First-principles data

* M-NdTaO4: r²SCAN+rVV10 bulk modulus 156 GPa
* Sr(N3)Cl (space group P21/m): r²SCAN magnetic moment 0.00 μB/atom
* Ga3AsTe2Se (space group Cm): r²SCAN+rVV10 shear modulus 27 GPa, Young's modulus 67 GPa
* Y2SnSb (space group Cmcm): r²SCAN+rVV10 shear modulus 38 GPa, Young's modulus 95 GPa
* NaZnGe (space group P21/c): r²SCAN density 4.36 g/cm³, energy above competing phases 22 meV/atom, cohesive energy 2.29 eV/atom, states at Fermi level 0.12 per eV per atom
* B2 NiAl (space group Pm-3m), (110) surface, slab: large: RPBE adsorption energy of F by RPBE -0.768 eV
* Lu2Ni2GaGe3 (space group Amm2): r²SCAN, harmonic lowest optical phonon at Γ (negative if imaginary) by r2SCAN 36 cm⁻¹, highest phonon at Γ without the LO shift by r2SCAN 315 cm⁻¹, lowest phonon among the waves that double the cell (negative if imaginary) by r2SCAN 4 cm⁻¹, most imaginary phonon (negative, or 0 if there is none) by r2SCAN 0 cm⁻¹, top of the phonon spectrum by r2SCAN 315 cm⁻¹, mean phonon frequency by r2SCAN 155 cm⁻¹
* CdRe2O8 (space group P-3m1): rev-vdW-DF2 formation energy -1.65 eV/atom